DFT (r2SCAN) gives a free-standing 1.25 nm diameter [110] nanowire of niobium phosphide (NbP) (I4₁md) (36 atoms/cell, cell formula Nb₁₈P₁₈, 300 K, I ∥ wire axis, site-projected within atomic spheres) (remark: partly reconstructed from the ideal cut; magnetic here, unlike the bulk, perhaps spuriously; functionals differ widely on its moments; its moments gain little, and may vanish with more k-points; the k-mesh may miscount a channel) a fraction of the ballistic conductance carried by undercoordinated atoms of 65.0 %.
ωB97M-V//r2SCAN+rVV10 predicts that the reaction Zr(NMe2)4 → Zr(NMe2)3* + NMe2* (Zr(NMe2)4 = tetrakis(dimethylamido)zirconium) at a full inhibitor layer of (dimethylamino)trimethylsilane (bound by SiMe3(NMe2) + H* → SiC3H9* + C2H7N; 3.0 per nm²), less one molecule per cell, on hydroxylated m-ZrO₂(1̄11) surface (4.5 bridging OH/nm²) (1.33 nm² periodic slab model) (remark: not checked against measurements; other bonds change too) has a ΔE_rxn (separated reactants → adsorbed products) of -1.90 eV.